Simulation summary

LDA gives Rh3Ni3Ru2Al8 (space group P4/mmm) (P4/mmm order with 50% unlike pairs) (remark: doubtful: it includes the strain energy of another functional's geometry) an E_f of -0.85 eV/atom.
PBEsol predicts that CdHgTiSe4 (space group I-4) (remark: doubtful: two programs disagree under PBEsol) has a harmonic mean of the directional hole effective masses of 0.607 m₀.